{"compound": "PbN3I", "space_group": "No. 11", "method": "DFT (r2SCAN)", "mean I-site bond distance (CN = 16) [angstrom]": 3.620}